SevenNet-0 (machine-learned potential) predicts that W₂FeB₂ (P4/mbm) has an atomic volume of 10.6 A^3/atom. hybrid DFT (HSE06) gives manganese(II) hexafluorotitanate (P1̄) (-3% biaxial (010) strain at constant perpendicular cell length) a net magnetic moment μ of 0.00 μ_B/atom. hybrid DFT (HSE06) predicts that HfZrSnTe₆ (P3m1) (+1.6% (112̄0) biaxial strain) has a theoretical bandgap of 0.00 eV. DFT (PBEsol) predicts that VScO₃ (P6₃/mmc) has a ΔE_f of -2.71 eV/atom. PET-OMat-S (machine-learned potential) predicts that YSc₂AlN₄ (Pmmm) has a bulk modulus K of 190 GPa. hybrid DFT (HSE06) predicts that AgAlSe2O8 (C2/m) (at 6 GPa) has a unit-cell edge length a of 7.845 Å, a lattice constant b of 5.280 Å, a lattice parameter c of 6.955 Å, a D_calc of 4.870 g/cm3, an average nearest-neighbour interatomic distance of 1.716 Å and a shortest Ag nearest-neighbour distance of 2.484 Å. DFT (r2SCAN) predicts that Lu₄Si₃GeO₁₄ (R3̄m) (remark: doubtful: two programs disagree under PBEsol) has a median of the optical transition energies of 11.31 eV. WC gives Zn₂Gd (Fd3̄m) a net magnetic moment μ of 0.00 μ_B/atom.